When V(Sn)^{0} in YNbSn (space group P4/nmm) (24-atom host supercell, chemical potentials taken from the elemental phases) is calculated with DFT (PBEsol), the formation energy E_f is 3.71 eV.

We ran SCAN on a neutral Mg vacancy (9-fold site) in Mg8Pd2Sn3 (space group Cmmm) (26-atom cell, from the pure elements) (remark: doubtful: it includes the strain energy of another functional's geometry) and found that its formation energy E_f is 0.89 eV.